DFT results

amorphous InGaZnO₄ quenched at 270 K/ps, O atom (bonded to 2 Ga and 1 Zn; 2.84 Å from the defect) at an O vacancy (charge 0; the missing O was bonded to 1 Ga and 2 Zn; nearest metals Ga at 1.5 Å, Zn at 1.7 Å, Zn at 1.9 Å, Ga at 2.7 Å and Ga at 2.7 Å) by HSE06 on r2SCAN geometries (remark: such values missed their lab check; a learned potential made the glass; includes a lasting rearrangement of the glass) => oxygen-17 quadrupolar coupling C_Q 5.59 MHz